DFT results

According to ωB97M-V/SMD//B3LYP-D4 with no outer waters, aqueous-phase [Ir(C$_2$H$_3$O$_2$)(H$_2$O)$_5$]2+ (octahedral, singlet, ligand bound by 1 carboxyl O; ligand, in any protonation state: acetate) has an IAO-derived charge on the iridium atom of 1.38 e, a q$_{IAO}$(OAc) of -0.51 e, an IAO charge per coordinated H2O (avg.) of 0.23 e and an intrinsic atomic orbital (IAO) charge of the most positive hydrogen of 0.455 e.